[MS-B86bl] In₅Ga₂Sn₄ [C2/m], Pb_{Sn} (8-fold site), 1 in 12 (remark: doubtful: it includes the strain energy of another functional's geometry): substitution energy = 0.09 eV
[AM05] stannite-type Cu₂CdSnSe₄, As_{Se}, 1 in 16 (remark: doubtful: it includes the strain energy of another functional's geometry): substitution energy = 1.01 eV